DFT results

r2SCAN meta-GGA predicts that RbCd4P2As in R-3m has an a-axis lattice constant of 4.413 angstrom and a unit-cell edge length c of 37.17 angstrom.
HSE06 hybrid DFT gives S at the Se position (S_Se) (3-fold site) in Sb5Se8 in F-43m, #216 (1 of 32 replaced) (remark: doubtful: the cells may differ in a second way, such as a distortion that only some of them made, so their differences needn't come from the stated change) an average DOS within approximately ±0.4 eV of the Fermi level of 0.152 states/eV per atom.
rev-vdW-DF2 predicts that a neutral S vacancy defect (Vac_S) (next to 6 Sr) in Bi2Sr3S4Te2 in R-3m, #166 (33-atom supercell, referenced to the pure elements) (remark: doubtful: it includes the strain energy of another functional's geometry) has a defect formation enthalpy ΔH_f of 5.04 eV.
DFT (PBEsol) gives SnMg4Se2STe2 in Pm, #6 a mean atomic volume of 23.1 Å^3/atom.
DFT-LDA gives ZrSn3S7Se in Pm (remark: without LO-TO splitting) a top zone-centre optical mode of 338 cm⁻¹.
r2SCAN meta-GGA predicts that a (10-10)-oriented MgZn2-type Ag2K surface (5.0 Å thick film) has a work function of 2.54 eV.
rev-vdW-DF2 gives Y at the Te position (Y_Te) in paratellurite (TeO2) (1 of 8 replaced) (remark: doubtful: it includes the strain energy of another functional's geometry) a ΔE_sub of -6.29 eV.
PET-OMAD-S (machine-learned potential) gives a (001)-oriented Ag2Mg4Ca surface in P4_2/mnm, #136 (11.3 Å thick film) a specific surface energy of 0.81 J/m².
DFT (PBEsol) gives the (010) surface of La5PAs4 in Immm (6.1 Å film) a work function of 3.62 eV.
vdW-DF-cx predicts that In4Ni2MgCa in Amm2, #38 has an average DOS within approximately ±0.4 eV of the Fermi level of 0.439 states/eV per atom.
MS1 predicts that NiRu3Zr2Si3 in Amm2, #38 has a mean atomic volume of 14.8 Å^3/atom.
SevenNet-0 (machine-learned potential) gives a neutral As vacancy defect (Vac_As) (site 2 of 3) in Al6P2As3Sb in Pmm2, #25 (24-atom supercell, referenced to the pure elements) a defect formation enthalpy ΔH_f of 3.11 eV.
r2SCAN+SOC predicts that Ca substituting for Pt in PtCoO2 in R-3m (14.3% Ca) has an average DOS within approximately ±0.4 eV of the Fermi level of 0.123 states/eV per atom.
DFT (PBEsol) predicts that a neutral Ca vacancy defect (Vac_Ca) (next to 6 Ca and 6 Sr) in LaCa4Sr2 in P3m1, #156 (calculated in a cell of 28 atoms) has an average DOS within approximately ±0.4 eV of the Fermi level of 1.413 states/eV per atom.
v2-sregTM predicts that Al2MoTi3 in P-3m1, #164 has an average DOS within approximately ±0.2 eV of the Fermi level of 0.430 states/eV per atom.
PET-OMAD-S (machine-learned potential) predicts that Al2ZnCu3 in Imma, #74 has a lowest optical-branch frequency at the BZ center (negative for an imaginary mode) of -49.79 cm⁻¹.
HSEsol predicts that a (010)-oriented GaY3Se2 surface in Immm, #71 (8.6 Å thick film) (remark: doubtful: it includes the strain energy of another functional's geometry) has a specific surface energy of 0.82 J/m².
HSE06 hybrid DFT gives a (11-20) surface slab of Ni7Co2 (~8 Å slab cut parallel to {211} of the cubic parent structure, with Al occupying the outermost Ni sites) a magnetic moment of 0.89 Bohr magnetons per atom.
DFT (PBEsol) predicts that a (10-10)-oriented CoFe3Ta2 surface in P6_3/mmc, #194 (4.1 Å thick film) has a work function of 4.40 eV.
r2SCAN+D4 gives a (010)-oriented K2HSBr surface in P2_1/m, #11 (9.6 Å thick film) a specific surface energy of 0.28 J/m².
AM05 gives Zn at the Mg position (Zn_Mg) (next to 1 Al, 4 Cu and 8 Mg) in AlCuMg2 in P4mm, #99 (1 of 16 replaced) (remark: doubtful: it includes the strain energy of another functional's geometry) a ΔE_sub of 0.09 eV.
r2SCAN+D4 gives Zn substituting for Si in Mg2SiO4 in Fd-3m (1 in 8) a net magnetic moment of the simulation cell (spin only) of 2 Bohr magnetons and a maximum local spin moment of 0.297 Bohr magnetons.
HSE06 hybrid DFT gives a (100)-oriented Sn2Mg2Sr surface in P4/nmm, #129 (7.1 Å thick film) (remark: doubtful: it includes the strain energy of another functional's geometry) a specific surface energy of 0.60 J/m².
HSE06 hybrid DFT predicts that neutral interstitial Li (Li_i) in AuRb2Cl in R-3m, #166 (28-atom supercell, referenced to the pure elements) (remark: doubtful: it includes the strain energy of another functional's geometry) has a defect formation enthalpy ΔH_f of 0.53 eV.
HSEsol gives a (100)-oriented MnCaF6 surface in C2/m, #12 (7.8 Å thick film) an electron affinity (EA) of 5.63 eV.
HSE06 hybrid DFT gives the (11-20) surface of K3Cl2I in P-3m1 (11.4 Å film) an electron affinity (EA) of 1.38 eV.
r2SCAN meta-GGA gives Ba at the K position (Ba_K) (next to 4 K, 3 Mg and 4 Sn) in ordered K2Mg0.5Cd0.5Sn in P-6m2, #187 (1 of 16 replaced) (remark: doubtful) a ΔE_sub of -0.56 eV.
HSE06 hybrid DFT gives Cd at the Al position (Cd_Al) in AlAgTe2 in I-42d, #122 (1 of 8 replaced) a ΔE_sub of 1.28 eV.
r2SCAN meta-GGA gives a neutral C vacancy defect (Vac_C) (next to 6 Nb) in WNb5C2N4 in P3m1, #156 (calculated in a cell of 48 atoms) an average DOS within approximately ±0.4 eV of the Fermi level of 0.247 states/eV per atom.
r2SCAN meta-GGA gives a neutral As-on-Rh antisite (As_Rh) in SnNiRhLaAs in P4/nmm, #129 (calculated in a cell of 30 atoms) an average DOS within approximately ±0.4 eV of the Fermi level of 0.506 states/eV per atom.
HSE12s gives a (001)-oriented Ag5Pd4 surface in I4/mmm, #139 (7.9 Å thick film) a work function of 4.57 eV.
optB88-vdW gives Co4Ni2Al9 in R3 (remark: doubtful: it includes the strain energy of another functional's geometry) a mixing enthalpy with respect to P-3m1 Co2Al3 and P-3m1 Ni2Al3 of -3.311 meV atom⁻¹.